{"formula": "Mg1 Pb1 Se3 Sn1", "sg": "I4mm", "xc": "PBEsol", "formation energy from the elements [eV per atom]": -0.70}
{"formula": "Ge1 Si5 Sn2", "sg": "Imm2", "xc": "HSE06", "remark": "doubtful: it includes the strain energy of another functional's geometry", "formation energy from the elements [eV per atom]": 0.14}
{"formula": "C2 Nb1 Ti5", "sg": "Pm", "xc": "r²SCAN", "remark": "doubtful: it includes the strain energy of another functional's geometry", "formation energy from the elements [eV per atom]": -0.49}
{"formula": "Pt3Cu5", "sg": "I-4m2", "xc": "HSE06", "remark": "doubtful: it includes the strain energy of another functional's geometry", "formation energy from the elements [eV per atom]": -0.18}
{"formula": "Al5 Ir1 Ni3 Ru1", "sg": "P-1", "case": "P-1-type order, 33% pairs of dissimilar atoms", "xc": "PBEsol", "formation energy from the elements [eV per atom]": -0.56}
{"formula": "MoW6", "sg": "C2/m", "xc": "MACE-MPA-0 (machine-learned potential)", "formation energy from the elements [eV per atom]": 0.00}
{"formula": "Ge2 Hf2 Ni1 Pt1", "sg": "R3m", "xc": "PBEsol", "formation energy from the elements [eV per atom]": -0.88}
{"formula": "BiNiO3 (bismuth nickelate)", "sg": "Imma", "xc": "SCAN", "remark": "doubtful: it includes the strain energy of another functional's geometry", "formation energy from the elements [eV per atom]": -1.19}
{"formula": "Fe5B2Si", "sg": "I4/mcm", "xc": "MS-B86bl", "remark": "doubtful: it includes the strain energy of another functional's geometry", "formation energy from the elements [eV per atom]": -0.32}
{"formula": "In3 Ti5", "sg": "Cmmm", "xc": "PET-OMat-S (machine-learned potential)", "formation energy from the elements [eV per atom]": -0.12}
{"formula": "Ga2PN", "sg": "Amm2", "xc": "RPA@r2SCAN", "formation energy from the elements [eV per atom]": -0.01}
{"formula": "Ir2 Mg2 Nb1 Ti1 Zn2", "sg": "P-4m2", "xc": "SOGGA", "formation energy from the elements [eV per atom]": -0.35}
{"formula": "Fe5 Ga1 V4", "sg": "P4/mmm", "xc": "OFR2", "formation energy from the elements [eV per atom]": -0.19}
{"formula": "Sc3MoN4", "sg": "P2/c", "xc": "PBEsol", "formation energy from the elements [eV per atom]": -1.75}
{"formula": "Co1 Mn1 Rh1 Ta1", "sg": "I-4m2", "xc": "TM", "remark": "doubtful: it includes the strain energy of another functional's geometry", "formation energy from the elements [eV per atom]": -0.21}
{"formula": "Fe2 In1 Ti1", "sg": "P4/mmm", "xc": "PBEsol", "formation energy from the elements [eV per atom]": -0.10}